Simulation summary

* C4H10N4O2 (P21/c), +3.6% [010]/[001] shear strain: HSE06+D3 theoretical Eg 5.77 eV
* InGa3Al2As2Sb4 (P1), P1-ordered, unlike-pair fraction 36%: HSE06 hybrid DFT theoretical Eg 0.90 eV
* W2Ti (Cmcm): PBEsol+DMFT theoretical Eg 0.00 eV
* Ta2Sn (P63/mmc): DFT-LDA theoretical Eg 0.00 eV
* LaCu2AsP (Cmcm): DFT (PBEsol) theoretical Eg 0.00 eV
* CsCrSe2 (R-3m): HSE06 hybrid DFT theoretical Eg 1.81 eV
* Co2NiCuAl4 (Amm2): vdW-DF3-opt1 theoretical Eg 0.00 eV
* Ag2PF8 (C2/m): HSE06+D3(BJ) theoretical Eg 0.00 eV
* BeZnTe2 (P-4m2), +0.75% isotropic strain within the (001) plane: HSE06@PBE theoretical Eg 2.46 eV
* MnFeCoNi (R3m), +1.5% isotropic strain within the (0001) plane: DFT (PBEsol) theoretical Eg 0.00 eV
* CrMn2Ir (Fm-3m): PBEsol+DMFT theoretical Eg 0.00 eV
* BiCN2F (Cmcm): HSE06 hybrid DFT theoretical Eg 2.41 eV
* CsPbCO3H (P-6m2), at 1.5 GPa: WC theoretical Eg 1.04 eV
* Co2PdSe4 (P-1), C2/m site ordering: HSE06 hybrid DFT theoretical Eg 0.00 eV
* CsMnCl3 (Pm-3m), +3% isotropic strain within the (001) plane: PBE0 theoretical Eg 6.03 eV
* RhIn2 (Fm-3m): HSE06 hybrid DFT theoretical Eg 0.00 eV
* SiGe4 (R-3m), biaxially strained by +2% in the (11-20) plane, cell otherwise fixed: r2SCAN meta-GGA theoretical Eg 0.20 eV; vs expt.: unstrained Ge0.8Si0.2 (alloy, Fd-3m): band gap = 0.86 eV (single crystal)
* RuRhNiCu (Cmm2): DFT (PBEsol) theoretical Eg 0.00 eV
* YTeF (P63/mmc): GLLB-SC theoretical Eg 1.40 eV
* CrPt5 (Pm), on the lattice of CrAu5: HSEsol theoretical Eg 0.00 eV
* C7H7NO3S (P-1): HSE06+D3 theoretical Eg 2.96 eV
* W2SSe3 (Pmm2): HSE06 hybrid DFT theoretical Eg 1.32 eV
* C4H10NO5Re (Pca21): HSEsol+SOC theoretical Eg 5.29 eV
* HfNbCrN3 (C2/m): HSE12s (remark: not the ground state) theoretical Eg 0.00 eV
* MnSn2 (I4/mmm): HSE06 hybrid DFT (remark: not the ground state; doubtful: it relaxed to a cell whose proportions differ from the given one's by over 8%) theoretical Eg 0.00 eV
* Sc2Ag2Cu2InGa (P-4m2): DFT (PBEsol) theoretical Eg 0.00 eV
* TaNbW6 (Cmmm): HSE06 hybrid DFT theoretical Eg 0.00 eV
* MgCd2ZnSe4 (P-42m): DFT (PBEsol) theoretical Eg 1.07 eV
* C6H4ClNO2 (P-1): HSE06+D3 theoretical Eg 4.54 eV
* Ca3HfTiO7 (I4mm), at 4 GPa: DFT (PBEsol) theoretical Eg 1.74 eV
* Ta3MoC4 (I4/mmm): AM05 theoretical Eg 0.00 eV
* Ba2Ag4In3Ga (P-4m2), +1% strain along [110], no Poisson relaxation: r2SCAN meta-GGA theoretical Eg 0.00 eV